Computed values

HSE06+D3 gives CH4N2O (Pnma) a calculated smallest direct gap of 6.904 eV. WC predicts that TcRb3O4 (I-42m) (+2% uniaxial strain along [100]) has a calculated band gap of 0.7 eV. DFT (LDA) predicts that Zn2Hg2S3Te (Pmmm) (remark: doubtful: it includes the strain energy of another functional's geometry) has a formation energy of -0.4 eV per atom. PET-OMat-S (machine-learned potential) predicts that InGa2Sb3N6 (Amm2) (remark: without LO-TO splitting) has a highest zone-center phonon frequency of 669 cm⁻¹.